Computed values

Q: What does HSE06 give for monoclinic MnAuO3 (P21/m, monoclinic)?
A: The calculated E_g is 2.77 eV.

Q: What does HSE06 give for rhombohedral FeTa3(PO4)6 (R3, rhombohedral)?
A: The calculated E_g is 4.57 eV.